First-principles data

formula & space group & system & method & remark & result \\
\hline
TaPd$_{2}$Al & P4/mmm, No. 123 & (001) in-plane biaxial strain of +2%, no out-of-plane cell relaxation & MS2 & - & density of states within about 0.2 eV of the Fermi level 0.647 states/eV per atom; mean Fermi velocity 5.165 10⁵ m/s \\
NiPt$_{2}$ & I4/mmm, No. 139 & - & HSEsol & - & density of states within about 0.2 eV of the Fermi level 0.381 states/eV per atom; spin polarisation near the Fermi level -27.02 %; largest spin moment on one atom 1.297 μB \\
CoNiIr$_{4}$ & P4/mmm, No. 123 & - & BLYP & - & density of states within about 0.2 eV of the Fermi level 1.216 states/eV per atom; spin polarisation near the Fermi level -2.65 %; largest spin moment on one atom 1.155 μB \\
V$_{2}$Ga & I4/mmm, No. 139 & constrained to the V$_{2}$Al lattice & DFT-LDA & - & density of states within about 0.2 eV of the Fermi level 0.825 states/eV per atom; mean Fermi velocity 2.940 10⁵ m/s \\
HfZrCN & P4/mmm, No. 123 & - & DFT-LDA & - & density of states within about 0.2 eV of the Fermi level 0.233 states/eV per atom; mean Fermi velocity 8.555 10⁵ m/s; shear modulus (Hill average) 201.5 GPa; Young's modulus (Hill average) 486.6 GPa; elastic constant C11 534.5 GPa; elastic constant C12 183.5 GPa \\
Sc$_{2}$Ru$_{2}$Al & Immm, No. 71 & ε$_{biax}$ = +1.6% in the (001) plane & HSE06 hybrid DFT & - & density of states within about 0.2 eV of the Fermi level 0.426 states/eV per atom; energy relative to the unstrained cell 7.675 meV/atom; mean in-plane stress, positive in tension 4.237 GPa \\
Fe$_{2}$AlSi & P4/mmm, No. 123 & - & r2SCAN meta-GGA & - & density of states within about 0.2 eV of the Fermi level 0.840 states/eV per atom; mean Fermi velocity 2.831 10⁵ m/s \\
Nb$_{3}$TiC$_{2}$Ge$_{2}$ & P3m1, No. 156 & - & rev-vdW-DF2 & - & density of states within about 0.2 eV of the Fermi level 0.483 states/eV per atom \\
FeCr$_{2}$SnO$_{6}$ & R3, No. 146 & - & r2SCAN meta-GGA & - & density of states within about 0.2 eV of the Fermi level 0.495 states/eV per atom; spin polarisation near the Fermi level 99.99 %; largest spin moment on one atom 3.564 μB \\
Nb$_{5}$In & P4/mmm, No. 123 & ε$_{biax}$ = +3.6% in the (001) plane & AM05 & - & density of states within about 0.2 eV of the Fermi level 0.756 states/eV per atom; energy relative to the unstrained cell 36.61 meV/atom; mean in-plane stress, positive in tension 8.986 GPa \\
BaCu$_{4}$As$_{2}$ & Cmmm, No. 65 & ε$_{biax}$ = +1.2% in the (100) plane & r2SCAN+SOC & - & density of states within about 0.2 eV of the Fermi level 0.365 states/eV per atom \\
Ti$_{2}$Ir$_{2}$NiCuAl$_{2}$ & P$\bar{4}$m2, No. 115 & - & DFT (PBEsol) & - & density of states within about 0.2 eV of the Fermi level 0.770 states/eV per atom; shear modulus (Hill average) 58.28 GPa; Young's modulus (Hill average) 159.6 GPa; elastic constant C11 321.8 GPa; elastic constant C12 99.16 GPa; elastic constant C13 190.1 GPa \\
Ni$_{4}$AgAl$_{5}$ & P4/mmm, No. 123 & - & LDA (VWN) & - & density of states within about 0.2 eV of the Fermi level 0.359 states/eV per atom \\
HfRhPtMg & I-4m2 & - & optB86b-vdW & - & density of states within about 0.2 eV of the Fermi level 0.356 states/eV per atom; mean Fermi velocity 5.996 10⁵ m/s \\
Sc$_{4}$PdNi$_{2}$Cu & R$\bar{3}$m, No. 166 & ε$_{biax}$ = +1% in the (10$\bar{1}$0) plane & HSE06 hybrid DFT & - & density of states within about 0.2 eV of the Fermi level 0.472 states/eV per atom; energy relative to the unstrained cell 1.825 meV/atom; mean in-plane stress, positive in tension 1.687 GPa \\
Au$_{2}$CuSiTe$_{4}$ & I$\bar{4}$, No. 82 & - & TASK & - & density of states within about 0.2 eV of the Fermi level 0.515 states/eV per atom \\
CaY$_{3}$Pt$_{4}$Zn$_{2}$ & C2, No. 5 & - & r2SCAN+SOC & - & density of states within about 0.2 eV of the Fermi level 0.524 states/eV per atom \\
Pt7Cu & Fm-3m & - & OFR2 & doubtful & density of states within about 0.2 eV of the Fermi level 1.279 states/eV per atom \\
LaYCu$_{2}$Ga$_{2}$ & P$\bar{3}$m1, No. 164 & constrained to the LaYCu$_{2}$Si$_{2}$ lattice & HSE06 hybrid DFT & - & density of states within about 0.2 eV of the Fermi level 0.712 states/eV per atom \\
Lu$_{2}$B & Fm$\bar{3}$m, No. 225 & - & DFT (PBEsol) & - & density of states within about 0.2 eV of the Fermi level 0.772 states/eV per atom; mean Fermi velocity 3.581 10⁵ m/s; shear modulus (Hill average) 34.77 GPa; Young's modulus (Hill average) 91.33 GPa; Poisson's ratio (Hill average) 0.313; longitudinal speed of sound in a polycrystal 3.529 km/s \\
CaCu$_{3}$B & P$\bar{6}$m2, No. 187 & - & r2SCAN+SOC & - & density of states within about 0.2 eV of the Fermi level 0.406 states/eV per atom \\
Sc$_{4}$PAs$_{3}$ & Cmmm, No. 65 & uniaxial strain ∥ [010]: +3% & r2SCAN+SOC & - & density of states within about 0.2 eV of the Fermi level 0.102 states/eV per atom; energy relative to the unstrained cell 9.789 meV/atom; uniaxial stress, positive in tension 4.973 GPa \\
Ni$_{4}$Au & R$\bar{3}$m, No. 166 & at a pressure of 2 GPa & MS1 & - & density of states within about 0.2 eV of the Fermi level 1.058 states/eV per atom; spin polarisation near the Fermi level -71.55 %; largest spin moment on one atom 0.836 μB \\
YPdZnSi$_{2}$ & I$\bar{4}$m2, No. 119 & - & vdW-DF3-opt2 & - & density of states within about 0.2 eV of the Fermi level 0.205 states/eV per atom \\